orthorhombic Ca2Ge4HfMg2Sc [No. 38] by DFT-PBE (remark: doubtful: it includes the strain energy of another functional's geometry) => energy relative to the composition-weighted average of CaMgHfGe2 and CaMgScGe2 in their Cmmm forms -4.935 meV per atom